DFT results

CoPt3 (space group Pm-3m), Ni substituting for Co, 1 in 8 by r2SCAN → density of states within about 0.4 eV of the Fermi energy 0.842 states/eV per atom, spin polarisation in the vicinity of the Fermi level -22.33 %, maximum atom-resolved spin moment 2.276 μB
ScHf$_{3}$Pt$_{2}$ intermetallic, slab model of the (110) surface, about 8 Å thick (on the ordered crystal's own axes), with Ti for the outermost Sc by HSE06 → density of states within about 0.2 eV of the Fermi energy 0.546 states/eV per atom, spin polarisation in the vicinity of the Fermi level 1.52 %, maximum atom-resolved spin moment 1.230 μB
diindium trisulfide (space group R-3c, No. 167), As$_{S}$ defect, 1 in 18 by SCAN+rVV10 → net μ$_{spin}$ per cell 1 μB, maximum atom-resolved spin moment 0.304 μB
TiAuAl2 (space group P4/mmm), neutral Ti vacancy, 32-atom cell by v2-sregTM → density of states within about 0.4 eV of the Fermi energy 0.493 states/eV per atom
BaCuBSe$_{3}$ (space group C2/m, No. 12), (100) slab, 15.4 Å film by r2SCAN → conduction band minimum below the vacuum level 3.0 eV
RhAuSn2 (space group P-3m1), (11-20) surface, 10.4 Å film by HSE06 (remark: doubtful: it includes the strain energy of another functional's geometry) → surface energy 1.1 J/m2
Pt2Cu3 (space group P4/mmm) by PET-OMat-S (machine-learned potential) → G$_{Hill}$ 55.36 GPa, Hill-averaged Young's modulus 150.4 GPa, elastic tensor component C$_{11}$ 269.0 GPa, elastic tensor component C$_{12}$ 121.5 GPa, elastic tensor component C$_{13}$ 160.5 GPa, elastic tensor component C$_{33}$ 184.1 GPa
La$_{5}$Cu$_{2}$Bi intermetallic (space group I4/mcm, No. 140), Y$_{La}$ defect (12-fold site), 1 in 20 by PBEsol (remark: doubtful: the cells may differ in a second way, such as a distortion that only some of them made, so their differences needn't come from the stated change) → density of states within about 0.4 eV of the Fermi energy 1.187 states/eV per atom
PdAuAg$_{4}$ intermetallic (space group C2/m, No. 12) by PET-OMat-S (machine-learned potential) → lowest q = 0 optical phonon frequency ν$_{opt}$ (minus sign if imaginary) 80.46 1/cm
Co2P2O7 (space group C2/m) by HSE12s → net magnetic moment μ 0.5 μB/atom
Hf5Ga (space group Cmmm), (010) surface, 6.5 Å film by LDA → electron work function 4.3 eV
Sc$_{3}$Au$_{2}$Ga$_{4}$ intermetallic (space group C2/m, No. 12), (001) slab, 14.6 Å film by SG4 (remark: doubtful: it includes the strain energy of another functional's geometry) → surface energy 1.3 J/m2
Ruddlesden–Popper Sr$_{3}$Ti$_{2}$O$_{7}$ (space group I4/mmm, No. 139), S$_{O}$ defect (site 1 of 3), 1 in 28 by PBEsol → energy of substitution 4.0 eV
chalcopyrite cadmium silicon diphosphide, Mn$_{Si}$ defect, 1 in 10 by r2SCAN → net μ$_{spin}$ per cell 3 μB, maximum atom-resolved spin moment 3.377 μB
Rb$_{2}$NbBr$_{2}$I$_{4}$ (space group C2/m, No. 12), Te$_{I}$ defect (3-fold site), 1 in 16 by PET-OMAD-S (machine-learned potential) → energy of substitution 0.8 eV
lanthanum palladium selenide (LaPd$_{4}$Se$_{2}$) (space group P4$_{2}$/mnm, No. 136), Ba$_{La}$ defect, 1 in 4 by r²SCAN+rVV10 → energy of substitution 0.8 eV